DFT results

Ti2AlC (space group R-3m); HSE06; lowest ω_opt(Γ) (< 0 if imaginary) 182.9 cm^-1
Ag2AuCu (space group P4/mmm); HSE06; theoretical electronic band gap 0.0 eV
Sb2AlAs3 (space group P-3m1); HSE06; average DOS within approximately ±0.2 eV of the Fermi level 0.303 states/eV per atom
orthorhombic indium vanadate, (100) plane strained biaxially by -0.75%; GLLB-SC; theoretical electronic band gap 5.0 eV
Cu2Ge (space group Fm-3m); PBEsol; average DOS within approximately ±0.2 eV of the Fermi level 0.377 states/eV per atom; ⟨vF⟩ 10.49 10⁵ m/s
Ta2CrMn2Fe (space group C2/m); MACE-MPA-0 (machine-learned potential); mean atomic volume 13 A^3/atom
PdNiCu4 (space group P4/mmm); PBEsol; formation enthalpy 0.0 eV per atom
LiNCO (space group Cmcm); rVV10; mean atomic volume 11 A^3/atom
rubidium hexafluorobromate(V) (space group R-3m), (10-10) plane strained biaxially by +1.5%; TPSSh; theoretical electronic band gap 5.0 eV
YZnSn2 (space group P4/nmm), under biaxial strain of +1% in the (001) plane, other dimensions fixed; HSE06 (remark: without LO-TO splitting); ω_max(Γ) 175 cm^-1
Ni2CuAl (space group Fm-3m); PBEsol; average DOS within approximately ±0.2 eV of the Fermi level 0.573 states/eV per atom; ⟨vF⟩ 4.771 10⁵ m/s; intraband plasma frequency ωp (isotropic average) 6.264 eV; directionally averaged resistivity–mean free path product 7.119 10⁻¹⁶ Ω m²; relative total energy (P4/mmm phase taken as zero) 34.96 meV/atom
TaVSn (space group Imma), using the TaVAl cell parameters; r²SCAN; average DOS within approximately ±0.2 eV of the Fermi level 0.639 states/eV per atom; intraband plasma frequency ωp (isotropic average) 3.263 eV; directionally averaged resistivity–mean free path product 15.77 10⁻¹⁶ Ω m²
wurtzite beryllium telluride (space group P63mc), (0001) plane strained biaxially by +2.4%; GFN1-xTB (tight binding); mean atomic volume 22 A^3/atom
TiCoRuCu (space group F-43m); r²SCAN; average DOS within approximately ±0.2 eV of the Fermi level 0.969 states/eV per atom; ⟨vF⟩ 2.360 10⁵ m/s; spin polarization P close to the Fermi level -65.56 %; largest atomic spin magnetic moment 1.444 Bohr magnetons
Mg3HgS2SeTe (space group Cm); PBEsol (remark: doubtful); one-third of the trace of the high-frequency dielectric tensor 6.015; mean long-wavelength refractive index 2.453
SrCaLaTaO6 (space group Cm); DD-PBE0; theoretical electronic band gap 5.8 eV